First-principles data

harmonic transition-state theory on rev-vdW-DF2 gives the reaction CH₂C(O)CCO* + O* → CHC(O)CCO* + OH* on the Ir(211) surface (remark: this method missed its lab check on barriers) a common logarithm of the rate constant of the forward reaction in s⁻¹ per site, at 200 °C and unit coverages of -4.5, a common logarithm of the rate constant of the forward reaction in s⁻¹ per site, at 300 °C and unit coverages of -1.5, a common logarithm of the rate constant of the forward reaction in s⁻¹ per site, at 400 °C and unit coverages of 0.6 and a log10 of the backward rate constant in site⁻¹ s⁻¹ at 300 °C and unit coverages of -0.9.

harmonic transition-state theory on rev-vdW-DF2 predicts that the dissociation of adsorbed Mo(CO)₂ into adsorbed Mo(CO) and CO on the Si-terminated Mo₃Si(110) surface (remark: this method missed its lab check on barriers; no saddle, as the path falls straight to the products) has a log₁₀ of the forward rate constant kf (s⁻¹) at 200 °C of 8.0, a log₁₀ of the forward rate constant kf (s⁻¹) at 300 °C of 8.8, a log₁₀ of the forward rate constant kf (s⁻¹) at 400 °C of 9.3 and a log10 of the backward rate constant in site⁻¹ s⁻¹ at 300 °C and unit coverages of 9.6.

harmonic transition-state theory on r2SCAN+rVV10//rev-vdW-DF2 gives the reaction Al(N(CH3)2)2(acac)* → Al(N(CH3)2)2* + acac* on Al-terminated RuAl(100) (acac: acetylacetonate) (remark: the same calculation in rev-vdW-DF2 missed its lab check on barriers) a log₁₀ of the forward rate constant kf (s⁻¹) at 200 °C of -7.8, a log₁₀ of the forward rate constant kf (s⁻¹) at 300 °C of -4.3, a log₁₀ of the forward rate constant kf (s⁻¹) at 400 °C of -1.8, a log10 of the backward rate constant in site⁻¹ s⁻¹ at 300 °C and unit coverages of 6.0 and a log10 of the reactive uptake coefficient per gas-surface collision at T = 300 °C of 0.0.

harmonic transition-state theory on optB88-vdW//rev-vdW-DF2 predicts that splitting of chemisorbed Al(CH₃)₂Cl into adsorbed Al(CH₃)₂ and a chlorine adatom on Al-terminated Al₃Ti(110) (remark: the same calculation in rev-vdW-DF2 missed its lab check on barriers; an adsorbate has partly split; only an estimate, as no saddle converged) has a log₁₀ of the forward rate constant kf (s⁻¹) at 200 °C of 12.8, a log₁₀ of the forward rate constant kf (s⁻¹) at 300 °C of 12.7 and a log₁₀ of the forward rate constant kf (s⁻¹) at 400 °C of 12.7.

harmonic transition-state theory on r2SCAN+rVV10//rev-vdW-DF2 predicts that the reaction step Ta(NH₃)Cl₅(ad) → Ta(HCl)(NH₂)Cl₄(ad) over ε-TaN(10-11) with nitrogen termination (remark: the same calculation in rev-vdW-DF2 missed its lab check on barriers; only an estimate, as no saddle converged) has a log₁₀ of the forward rate constant kf (s⁻¹) at 200 °C of -16.6, a log₁₀ of the forward rate constant kf (s⁻¹) at 300 °C of -11.0, a log₁₀ of the forward rate constant kf (s⁻¹) at 400 °C of -7.0 and a log10 of the reverse rate constant in s⁻¹ at 300 °C of 13.1.

harmonic transition-state theory on r2SCAN+rVV10//rev-vdW-DF2 gives CHC* dissociation into CH* and C* on Ru(10-11) (remark: the same calculation in rev-vdW-DF2 missed its lab check on barriers) a log₁₀ of the forward rate constant kf (s⁻¹) at 200 °C of 7.7, a log₁₀ of the forward rate constant kf (s⁻¹) at 300 °C of 8.6, a log₁₀ of the forward rate constant kf (s⁻¹) at 400 °C of 9.3 and a log10 of the backward rate constant in site⁻¹ s⁻¹ at 300 °C and unit coverages of -2.0.

harmonic transition-state theory on rev-vdW-DF2 predicts that the Langmuir–Hinshelwood step cyclo[C(CCH)CHCHCHCHCH](a) + O(a) → cyclo[C(CCH)CCHCHCHCH](a) + OH(a) over Mo(110) (remark: this method missed its lab check on barriers) has a common logarithm of the rate constant of the forward reaction in s⁻¹ per site, at 200 °C and unit coverages of -4.6, a common logarithm of the rate constant of the forward reaction in s⁻¹ per site, at 300 °C and unit coverages of -1.5, a common logarithm of the rate constant of the forward reaction in s⁻¹ per site, at 400 °C and unit coverages of 0.6 and a log10 of the backward rate constant in site⁻¹ s⁻¹ at 300 °C and unit coverages of 9.5.

harmonic transition-state theory on RPBE//rev-vdW-DF2 gives splitting of chemisorbed SiHCl₃ into adsorbed SiCl₃ and a hydrogen adatom on Si-terminated NbSi₂(10-12) (remark: the saddle is mainly another motion than the bond's breaking; the reactant is unbound in this method, so this means little) a log₁₀ of the forward rate constant kf (s⁻¹) at 200 °C of 7.7, a log₁₀ of the forward rate constant kf (s⁻¹) at 300 °C of 8.4 and a log₁₀ of the forward rate constant kf (s⁻¹) at 400 °C of 8.9.

harmonic transition-state theory on r2SCAN+rVV10//rev-vdW-DF2 gives the reaction N(CH₃)₃* + O* → CH₃N(CH₂)CH₃* + OH* on the W(110) surface (remark: the same calculation in rev-vdW-DF2 missed its lab check on barriers) a common logarithm of the rate constant of the forward reaction in s⁻¹ per site, at 200 °C and unit coverages of -1.9, a common logarithm of the rate constant of the forward reaction in s⁻¹ per site, at 300 °C and unit coverages of 0.6, a common logarithm of the rate constant of the forward reaction in s⁻¹ per site, at 400 °C and unit coverages of 2.4 and a log10 of the backward rate constant in site⁻¹ s⁻¹ at 300 °C and unit coverages of 3.3.

harmonic transition-state theory on optB88-vdW//rev-vdW-DF2 predicts that the dissociation of SiH₂Cl* into SiH₂* and Cl* on the Si-terminated HfSi(210) surface (lattice parameters b < c < a) (remark: the same calculation in rev-vdW-DF2 missed its lab check on barriers) has a log₁₀ of the forward rate constant kf (s⁻¹) at 200 °C of 12.6, a log₁₀ of the forward rate constant kf (s⁻¹) at 300 °C of 12.6, a log₁₀ of the forward rate constant kf (s⁻¹) at 400 °C of 12.7 and a log10 of the backward rate constant in site⁻¹ s⁻¹ at 300 °C and unit coverages of 8.5.

harmonic transition-state theory on rev-vdW-DF2 gives the reaction CN* → C* + N* on Al/Ni-terminated NiAl(110) precovered with 10.7 O per nm² (slab area 0.94 × 10⁻¹⁴ cm² per cell) (remark: this method missed its lab check on clean surfaces' barriers; the surface itself rearranges) a log₁₀ of the forward rate constant kf (s⁻¹) at 200 °C of -8.6, a log₁₀ of the forward rate constant kf (s⁻¹) at 300 °C of -4.9, a log₁₀ of the forward rate constant kf (s⁻¹) at 400 °C of -2.3 and a log10 of the backward rate constant in site⁻¹ s⁻¹ at 300 °C and unit coverages of -4.5.

harmonic transition-state theory on optB88-vdW//rev-vdW-DF2 gives the splitting of adsorbed MoO₂Br₂ into adsorbed MoO₂Br and one bromine adatom on the silicon-terminated (10-11) plane of hexagonal MoSi₂ (remark: the same calculation in rev-vdW-DF2 missed its lab check on barriers) a log₁₀ of the forward rate constant kf (s⁻¹) at 200 °C of 11.9, a log₁₀ of the forward rate constant kf (s⁻¹) at 300 °C of 12.0, a log₁₀ of the forward rate constant kf (s⁻¹) at 400 °C of 12.1 and a log10 of the reactive uptake coefficient per gas-surface collision at T = 300 °C of 0.0.

harmonic transition-state theory on RPBE//rev-vdW-DF2 predicts that the splitting of surface-bound Mo(NH₃)F₄ into surface-bound Mo(NH₃)F₃ and one fluorine adatom on the (001) face of beta-Mo₂N terminated by molybdenum and nitrogen has a log₁₀ of the forward rate constant kf (s⁻¹) at 200 °C of 1.9, a log₁₀ of the forward rate constant kf (s⁻¹) at 300 °C of 3.8, a log₁₀ of the forward rate constant kf (s⁻¹) at 400 °C of 5.1 and a log10 of the backward rate constant in site⁻¹ s⁻¹ at 300 °C and unit coverages of 4.9.

harmonic transition-state theory on rev-vdW-DF2 gives the reaction BBB* → B2* + B* on Si-terminated TaSi2(10-12) (remark: this method missed its lab check on barriers; the surface itself rearranges; the saddle has no imaginary mode on a rigid slab) a log₁₀ of the forward rate constant kf (s⁻¹) at 200 °C of 8.7, a log₁₀ of the forward rate constant kf (s⁻¹) at 300 °C of 9.4 and a log₁₀ of the forward rate constant kf (s⁻¹) at 400 °C of 9.9.

harmonic transition-state theory on optB88-vdW//rev-vdW-DF2 predicts that decomposition of adsorbed CH₃C to adsorbed CH₃ and adsorbed atomic carbon on N/Ti-terminated TiN(100) (remark: the same calculation in rev-vdW-DF2 missed its lab check on barriers) has a log₁₀ of the forward rate constant kf (s⁻¹) at 200 °C of -2.8, a log₁₀ of the forward rate constant kf (s⁻¹) at 300 °C of 0.0, a log₁₀ of the forward rate constant kf (s⁻¹) at 400 °C of 2.0 and a log10 of the backward rate constant in site⁻¹ s⁻¹ at 300 °C and unit coverages of 4.7.

harmonic transition-state theory on r2SCAN+rVV10//rev-vdW-DF2 predicts that SiClF(ads) → SiF(ads) + Cl(ads) on Si-terminated RhSi(011) (MnP type, axes b < a < c) (remark: the same calculation in rev-vdW-DF2 missed its lab check on barriers) has a log₁₀ of the forward rate constant kf (s⁻¹) at 200 °C of 8.7, a log₁₀ of the forward rate constant kf (s⁻¹) at 300 °C of 9.4, a log₁₀ of the forward rate constant kf (s⁻¹) at 400 °C of 9.9 and a log10 of the backward rate constant in site⁻¹ s⁻¹ at 300 °C and unit coverages of 9.7.

harmonic transition-state theory on RPBE//rev-vdW-DF2 gives SiI₂CH₂CHCH₂* ⟶ SiICH₂CHCH₂* + I* at the Si-terminated (011) facet of PtSi (lattice constants b < a < c) a log₁₀ of the forward rate constant kf (s⁻¹) at 200 °C of 11.2, a log₁₀ of the forward rate constant kf (s⁻¹) at 300 °C of 11.4, a log₁₀ of the forward rate constant kf (s⁻¹) at 400 °C of 11.6 and a log10 of the backward rate constant in site⁻¹ s⁻¹ at 300 °C and unit coverages of 7.2.

harmonic transition-state theory on optB88-vdW//rev-vdW-DF2 predicts that splitting of C₂H₅* into CH₃* + CH₂* on the mixed hafnium/nitrogen-terminated HfN(100) surface (remark: the same calculation in rev-vdW-DF2 missed its lab check on barriers; the program warned about an electronic state) has a log₁₀ of the forward rate constant kf (s⁻¹) at 200 °C of -5.4, a log₁₀ of the forward rate constant kf (s⁻¹) at 300 °C of -2.1, a log₁₀ of the forward rate constant kf (s⁻¹) at 400 °C of 0.1 and a log10 of the backward rate constant in site⁻¹ s⁻¹ at 300 °C and unit coverages of -1.3.

harmonic transition-state theory on optB88-vdW//rev-vdW-DF2 predicts that CH* → C* + H* on I-precovered Rh(111) (6.0 I atoms/nm²) (slab area 1.01 × 10⁻¹⁴ cm² per cell) (remark: the same calculation in rev-vdW-DF2 missed its lab check on clean surfaces' barriers) has a log₁₀ of the forward rate constant kf (s⁻¹) at 200 °C of -0.5, a log₁₀ of the forward rate constant kf (s⁻¹) at 300 °C of 2.0, a log₁₀ of the forward rate constant kf (s⁻¹) at 400 °C of 3.7 and a log10 of the backward rate constant in site⁻¹ s⁻¹ at 300 °C and unit coverages of 7.7.

harmonic transition-state theory on r2SCAN+rVV10//rev-vdW-DF2 gives the reaction Al(dmap)* → Al* + dmap* on Ni(111) (dmap: 1-dimethylamino-2-propoxide) (remark: the same calculation in rev-vdW-DF2 missed its lab check on barriers; DFT didn't follow the whole path) a log₁₀ of the forward rate constant kf (s⁻¹) at 200 °C of -3.9, a log₁₀ of the forward rate constant kf (s⁻¹) at 300 °C of -1.1, a log₁₀ of the forward rate constant kf (s⁻¹) at 400 °C of 0.8 and a log10 of the backward rate constant in site⁻¹ s⁻¹ at 300 °C and unit coverages of 7.2.

harmonic transition-state theory on r2SCAN+rVV10//rev-vdW-DF2 gives the reaction (Cp)* → CHCHCHCHCH* on Ni/Si-terminated NiSi(010) (axes b < a < c) (remark: the same calculation in rev-vdW-DF2 missed its lab check on barriers; the barrier may be too low, as DFT didn't follow the whole path) a log₁₀ of the forward rate constant kf (s⁻¹) at 200 °C of -0.2, a log₁₀ of the forward rate constant kf (s⁻¹) at 300 °C of 2.1 and a log₁₀ of the forward rate constant kf (s⁻¹) at 400 °C of 3.8.

harmonic transition-state theory on rev-vdW-DF2 gives the reaction HCN* → CN* + H* on Al/Ir-terminated IrAl(110) (remark: this method missed its lab check on barriers) a log₁₀ of the forward rate constant kf (s⁻¹) at 200 °C of 4.8, a log₁₀ of the forward rate constant kf (s⁻¹) at 300 °C of 6.3, a log₁₀ of the forward rate constant kf (s⁻¹) at 400 °C of 7.4, a log10 of the backward rate constant in site⁻¹ s⁻¹ at 300 °C and unit coverages of 1.0 and a log10 of the reactive uptake coefficient per gas-surface collision at T = 300 °C of -0.2.

harmonic transition-state theory on optB88-vdW//rev-vdW-DF2 gives the surface reaction AlH₂Br* → AlH₂* + Br* on the Al-terminated γ-TiAl(110) surface (remark: the same calculation in rev-vdW-DF2 missed its lab check on barriers; a bond is so stretched that an adsorbate may be little more than its pieces) a log₁₀ of the forward rate constant kf (s⁻¹) at 200 °C of 8.1, a log₁₀ of the forward rate constant kf (s⁻¹) at 300 °C of 9.0 and a log₁₀ of the forward rate constant kf (s⁻¹) at 400 °C of 9.5.

harmonic transition-state theory on r2SCAN+rVV10//rev-vdW-DF2 gives the surface reaction Al(CH₃CH(CH₂)CH₃)(Me-amd)(ads) → Al(Me-amd)(ads) + CH₃CH(CH₂)CH₃(ads) on RhAl(110) (Al/Rh termination) (Me-amd: N,N'-dimethylacetamidinate) (remark: the same calculation in rev-vdW-DF2 missed its lab check on barriers) a log₁₀ of the forward rate constant kf (s⁻¹) at 200 °C of 8.0, a log₁₀ of the forward rate constant kf (s⁻¹) at 300 °C of 9.0, a log₁₀ of the forward rate constant kf (s⁻¹) at 400 °C of 9.8 and a log10 of the backward rate constant in site⁻¹ s⁻¹ at 300 °C and unit coverages of 8.0.

harmonic transition-state theory on rev-vdW-DF2 predicts that the reaction Al(CH3CH(CH2)CH3)2(CH3O)* → Al(CH3CH(CH2)CH3)(CH3O)* + CH3CH(CH2)CH3* on Al-terminated Al3Ta(110) (remark: this method missed its lab check on barriers; a bond is so stretched that an adsorbate may be little more than its pieces; the path may not begin at the reactant's pose) has a log₁₀ of the forward rate constant kf (s⁻¹) at 200 °C of 10.2, a log₁₀ of the forward rate constant kf (s⁻¹) at 300 °C of 10.4 and a log₁₀ of the forward rate constant kf (s⁻¹) at 400 °C of 10.6.

harmonic transition-state theory on r2SCAN+rVV10//rev-vdW-DF2 gives splitting of chemisorbed CH₂NCH into adsorbed CH₂NC and a hydrogen adatom on Si-terminated NiSi₂(111) (remark: the same calculation in rev-vdW-DF2 missed its lab check on barriers; the surface itself rearranges) a log₁₀ of the forward rate constant kf (s⁻¹) at 200 °C of 2.2, a log₁₀ of the forward rate constant kf (s⁻¹) at 300 °C of 4.4 and a log₁₀ of the forward rate constant kf (s⁻¹) at 400 °C of 5.9.

harmonic transition-state theory on r2SCAN+rVV10//rev-vdW-DF2 predicts that the reaction CHCCHC* → CHCCC* + H* on Al-terminated θ-CuAl2(001) (remark: the same calculation in rev-vdW-DF2 missed its lab check on barriers; the surface itself rearranges) has a log₁₀ of the forward rate constant kf (s⁻¹) at 200 °C of 2.7, a log₁₀ of the forward rate constant kf (s⁻¹) at 300 °C of 4.6 and a log₁₀ of the forward rate constant kf (s⁻¹) at 400 °C of 6.0.

harmonic transition-state theory on optB88-vdW//rev-vdW-DF2 predicts that the reaction WO2Cl2* + SiCl3* → WO2Cl* + SiCl4* on Si-terminated tetragonal WSi2(112) (remark: the same calculation in rev-vdW-DF2 missed its lab check on barriers; a lower path, on which other bonds change too, may exist; a much lower path may exist; further bonds break past the saddle) has a common logarithm of the rate constant of the forward reaction in s⁻¹ per site, at 200 °C and unit coverages of -2.6, a common logarithm of the rate constant of the forward reaction in s⁻¹ per site, at 300 °C and unit coverages of 0.2, a common logarithm of the rate constant of the forward reaction in s⁻¹ per site, at 400 °C and unit coverages of 2.2 and a log10 of the backward rate constant in site⁻¹ s⁻¹ at 300 °C and unit coverages of 6.4.

harmonic transition-state theory on rev-vdW-DF2 predicts that the dissociation of SiBr₂I* into SiBr₂* and I* on the Si-terminated TiSi(210) surface (lattice parameters b < c < a) (remark: this method missed its lab check on barriers; no saddle, as the path falls straight to the products) has a log₁₀ of the forward rate constant kf (s⁻¹) at 200 °C of 13.0, a log₁₀ of the forward rate constant kf (s⁻¹) at 300 °C of 13.1, a log₁₀ of the forward rate constant kf (s⁻¹) at 400 °C of 13.1 and a log10 of the backward rate constant in site⁻¹ s⁻¹ at 300 °C and unit coverages of 11.1.

harmonic transition-state theory on optB88-vdW//rev-vdW-DF2 gives CHC_ads → CH_ads + C_ads on TiSi₂(021) (C49 phase, Si surface termination, Miller indices for a < c < b) (remark: the same calculation in rev-vdW-DF2 missed its lab check on barriers) a log₁₀ of the forward rate constant kf (s⁻¹) at 200 °C of 4.8, a log₁₀ of the forward rate constant kf (s⁻¹) at 300 °C of 6.2, a log₁₀ of the forward rate constant kf (s⁻¹) at 400 °C of 7.2 and a log10 of the backward rate constant in site⁻¹ s⁻¹ at 300 °C and unit coverages of -0.5.

harmonic transition-state theory on r2SCAN+rVV10//rev-vdW-DF2 predicts that splitting of Al(C₂H₅)F* into AlF* + C₂H₅* on the mixed aluminum/cobalt-terminated CoAl(110) surface (remark: the same calculation in rev-vdW-DF2 missed its lab check on barriers; the slab's lower magnetic state isn't used) has a log₁₀ of the forward rate constant kf (s⁻¹) at 200 °C of 11.1, a log₁₀ of the forward rate constant kf (s⁻¹) at 300 °C of 11.2, a log₁₀ of the forward rate constant kf (s⁻¹) at 400 °C of 11.3 and a log10 of the backward rate constant in site⁻¹ s⁻¹ at 300 °C and unit coverages of 7.4.